Calculated properties

| Compound | Case | Functional | Remark | Shortest bond length Cu-Cu [Å] | Longest bond length Cu-Cu [Å] | Bond length Cu-In (to the adsorbate) [Å] |
|---|---|---|---|---|---|---|
| uncovered (111) face of copper | surface Cu atom (bonded to 9 Cu, and to In of the adsorbate; level with the adsorbate-free surface's top heavy atom; one of 2 alike) beside reacted InI3 (split into In (on Cu) and 3 × I (on Cu)), adsorbed at an areal density of 1.14/nm² | r2SCAN+rVV10 | other products may be lower | 2.48 | 2.55 | 2.78 |